{"formula": "amorphous InGaZnO4", "case": "In atom (neighbours O at 2.06, 2.12, 2.13 and 2.19 Å; H at 1.86 Å; nearest metal In at 3.16 Å; 1.86 Å from the defect) at interstitial H (charge -1; as H on metal; nearest metals In at 1.9 Å, In at 2.2 Å, Ga at 2.6 Å, Ga at 2.6 Å and Zn at 2.8 Å)", "xc": "HSE06 ΔSCF on r²SCAN geometries", "remark": "not checked against measurements; a learned potential made the glass; usually not the lowest form at this charge; without the cell's charged background, about 0.2 eV higher per unit of positive charge", "indium 3d core-level binding energy minus its mean value in the film without defects [eV]": -0.28}